First-principles data

According to RPBE//r²SCAN+rVV10, the reaction Hf(acac)4* + 4 H* (on O) → Hf vacancy holding 4 H + Hf(acac)4(g) at a top Hf atom (originally bonded to 6 O) on clean monoclinic HfO2(-111) surface (periodic surface cell, 1.31 nm² in area) (remark: not checked against measurements; a state may be metastable; crowded by its periodic images) has a desorption energy of the etch product of -1.13 eV.